Simulation summary

crystal; space group; case; theory; remark; E_surf [J/m^2]
YB6; Pm-3m; (100) surface; r2SCAN; -; 2.11
Mg4V6N12Te; I-43m; (111) surface; r2SCAN; may be polar; 1.56
Sr6Nb7O21; R-3; (40-41) surface; r²SCAN+rVV10; -; 1.56
TbGa3; P63/mmc; (10-11) surface; r2SCAN; -; 1.13